Simulation summary

Q: What does r2SCAN+rVV10 give for tetragonal silver zinc gallium sulfide AgZn$_{2}$GaS$_{4}$ in I$\bar{4}$2m?
A: The K$_{0}$ is 78 GPa.

Q: What does r2SCAN+rVV10 give for CaNi2Zn3 in P6/mmm?
A: The shear modulus of elasticity is 42 GPa and the E is 110 GPa.

Q: What does r2SCAN meta-GGA give for hexagonal terbium trihydroxide?
A: The K$_{0}$ is 84 GPa.

Task: estimate the HSE06 hybrid DFT result for monoclinic copper cadmium aluminum telluride CuCdAlTe$_{3}$ in Cm.
Answer: HSE06 hole complexity factor 1.3, minimum effective mass of holes over all directions at the HSE06 level 0.18 m_e, HSE06-calculated hole mass m$_{h}$ along the highest-mass direction 1.98 m_e, minimum vertical separation between the two highest valence bands near the VBM (HSE06) 0.14 eV, assured HSE06 complexity factor for holes 1.3 and assured hole DOS mass m$_{dh}$ calculated with the HSE06 hybrid functional 0.46 m_e

Q: What does an optimally tuned hybrid (PBE-based) give for trigonal Sr$_{2}$SBr$_{2}$ in P$\bar{3}$m1?
A: The tuned short-range Hartree–Fock exchange fraction is 35.7 % and the ⟨r²⟩ − ⟨r⟩² of the Wannier function used for tuning is 2.21 Å².

Q: What does r2SCAN+rVV10 give for tetragonal Ti-Ga-Al compound Ti$_{2}$Ga$_{2}$Al in P4/m?
A: The theoretical VBM–CBM gap is 0.00 eV.

Q: What does r2SCAN+rVV10 give for KZr2Te4 in R-3m?
A: The net spin moment is 0.00 μ_B/atom.

Task: estimate the r2SCAN meta-GGA result for a (001)-oriented monoclinic ordered Sr$_{1.25}$Ca$_{0.75}$Si surface in Pm.
Answer: specific surface energy 0.64 J/m^2

Task: estimate the r2SCAN meta-GGA result for tetragonal potassium indium aluminum telluride KInAl$_{2}$Te$_{4}$ in I422.
Answer: V/N 31.8 Å³/atom

Task: estimate the r2SCAN meta-GGA result for tetragonal sodium rhodium arsenide NaRh$_{4}$As$_{3}$ in P4/mmm.
Answer: net spin moment 0.00 μ_B/atom

Q: What does the study of a defect in HSE06 (with r2SCAN+rVV10's lattice and size correction) give for $\mathrm{Li_{i}}$ in tetragonal copper gallium aluminum telluride Cu$_{2}$GaAlTe$_{4}$ in I$\bar{4}$?
A: The donor level below the CBM (HSE06) is 0.16 eV, the HSE06 defect acceptor level above the VBM is 1.53 eV and the depth of the deepest CTL from the closest band edge (HSE06 hybrid functional) is 0.16 eV.

Task: estimate the r2SCAN+rVV10 result for orthorhombic Ag$_{2}$CdSnTe$_{2}$Se$_{2}$ in Fmm2.
Answer: net spin moment 0.00 μ_B/atom